DFT (r2SCAN) run on clinopyroxene ZnSiO3, at 600 K finished: median heat-carrier speed in the least thermally conductive direction = 2.2 km/s, median relaxation time τ of the heat carriers in the most thermally resistive direction = 1.8 ps
DFT (r2SCAN) run on MgZnSeS in P3m1, #156 finished: ε_∞ = 4.88, ionic dielectric constant ε_ion = 3.18, RI = 2.21, linear birefringence = 0.006, optical reflectivity at photon energies below E_g = 0.142, electronic polarizability volume = 12.3 Å³ per formula unit
DFT (r2SCAN) run on Al2SiS in I-42d, #122 finished: vib. free energy (50 K) = 51 meV per atom, vib. free energy (100 K) = 50 meV per atom, vib. free energy (200 K) = 39 meV per atom, vib. free energy (298 K) = 19 meV per atom, vib. free energy (600 K) = -80 meV per atom, vib. free energy (1000 K) = -269 meV per atom
DFT (r2SCAN) run on Ca2ScAlS5 in Cmc2_1, #36 finished: highest longitudinal piezoelectric constant e = 0.86 C m⁻², effective d_33 along the optimum direction = 19.6 pC/N, max. shear d coefficient = 20.2 pC/N, magnitude of the hydrostatic piezoelectric coefficient d_h = 12.8 pC/N, maximum longitudinal g coefficient = 125 mV m/N, maximum thickness-mode electromechanical coupling coefficient k_t² = 7.9 %
r2SCAN+U run on BaNiO2 in Cmcm, #63, at 300 K finished: lattice thermal conductivity along the a axis = 2.6 W/(m·K), κ_L,b = 2.7 W/(m·K), κ_lat (c axis) = 12 W/(m·K)
DFT (r2SCAN) run on Sr3Rh2O6 in R-3c, #167, at 300 K finished: frequency ω at which the normalized cumulative κ_L reaches 50% = 67 cm-1, frequency ω at which the normalized cumulative κ_L reaches 90% = 199 cm-1
r2SCAN+U run on TmCrTeO6 in P-31c finished: vib. free energy (50 K) = 74 meV per atom, vib. free energy (100 K) = 73 meV per atom, vib. free energy (200 K) = 65 meV per atom, vib. free energy (298 K) = 51 meV per atom, vib. free energy (600 K) = -27 meV per atom, vib. free energy (1000 K) = -185 meV per atom
DFT (r2SCAN) run on SrC2O2N2 in R3c, #161 finished: NN C–O separation = 1.29 angstrom, NN C–N separation = 1.34 angstrom, NN Sr–O separation = 2.53 angstrom